Computed values

1. CdPbSnS3 (cadmium lead tin sulfide) in #6: DFT-PBE mean atomic volume 25.4 A^3/atom